{"compound": "KBa3TaO6", "space_group": "R-3c, No. 167", "method": "r2SCAN", "electron effective mass [electron masses]": 1.30}
{"compound": "Ti3InC2", "space_group": "P63/mmc", "method": "r2SCAN", "bulk modulus [GPa]": 161}
{"compound": "HfCrSi", "space_group": "Pnma, No. 62", "method": "r2SCAN", "magnetic moment [μB per atom]": 0.00}
{"compound": "RbAuF4", "space_group": "I4/mcm, No. 140", "method": "r2SCAN shifted to the HSE06 gap", "refractive index at 589 nm (across c)": 1.54, "refractive index at 589 nm (along c)": 1.62}
{"compound": "Zr4IrN2", "space_group": "Cmcm, No. 63", "method": "r2SCAN", "reflectance (450 nm) [%]": 41, "reflectance (550 nm) [%]": 49, "reflectance (633 nm) [%]": 57, "reflectance (650 nm) [%]": 58}
{"compound": "C10H14O", "space_group": "Cmc21", "method": "r2SCAN+rVV10", "mean Bader charge (C) [e]": 0.11, "mean Bader charge (H) [e]": 0.01, "mean Bader charge (O) [e]": -1.21}
{"compound": "PdAu6Zn8", "space_group": "R-3, No. 148", "method": "r2SCAN", "nearest neighbours (Au–Zn) [Å]": 2.55, "nearest neighbours (Pd–Au) [Å]": 2.81}
{"compound": "Fe6AlGe", "space_group": "P4/mmm, No. 123", "method": "r2SCAN", "elastic constant (C11) [GPa]": 197, "elastic constant (C12) [GPa]": 143, "elastic constant (C13) [GPa]": 145, "elastic constant (C33) [GPa]": 205, "elastic constant (C44) [GPa]": 119, "elastic constant (C66) [GPa]": 120}